Formula	System	Functional	Remark	C_Q(¹⁷O) [MHz]
amorphous 3:2:1 indium-gallium-zinc oxide	O atom (bonded to 1 Ga and 2 Zn; 3.75 Å from the defect) at an O vacancy holding two H (charge +2; as one H on metal and a hydroxyl; the missing O was bonded to 3 In and 1 Ga; nearest metals In at 2.1 Å, In at 2.2 Å, Ga at 2.4 Å, In at 2.4 Å and Ga at 3.7 Å)	HSE06 on r2SCAN geometries	such values missed their lab check; a learned potential made the glass	5.62